DFT results

According to harmonic transition-state theory on rev-vdW-DF2, the reaction Mo((CH3)3CN)2Cl2* → Mo(CH3C(CH2)(CH3)N)((CH3)3CN)Cl2* + H* on Mo(110) precovered with 2.3 (CH3)3CN per nm² (1.75 nm² cell) (remark: this method missed its lab check on clean surfaces' barriers; it may split as it lands; may be too fast, as any rise to the separated fragments isn't counted) has a base-10 logarithm of the forward reaction rate constant in s⁻¹ at 200 °C of 7.5, a base-10 logarithm of the forward reaction rate constant in s⁻¹ at 300 °C of 8.5 and a base-10 logarithm of the forward reaction rate constant in s⁻¹ at 400 °C of 9.3.
According to harmonic transition-state theory on rev-vdW-DF2, the conversion of adsorbed Rh(acac)3 into adsorbed Rh(acac)2 plus adsorbed acac on Rh(111) covered beforehand with 3.2 C2H5 per nm² (1.57 nm² cell, acac: acetylacetonate) (remark: this method missed its lab check on clean surfaces' barriers; DFT didn't follow the whole path; may be too fast, as any rise to the separated fragments isn't counted) has a base-10 logarithm of the forward reaction rate constant in s⁻¹ at 200 °C of -1.9, a base-10 logarithm of the forward reaction rate constant in s⁻¹ at 300 °C of 0.8 and a base-10 logarithm of the forward reaction rate constant in s⁻¹ at 400 °C of 2.8.